1. Cd2Zn3S5 (No. 5), In on the Zn site (In_Zn) (site 2 of 2), 1 in 9: DFT-PBEsol substitution energy 1.56 eV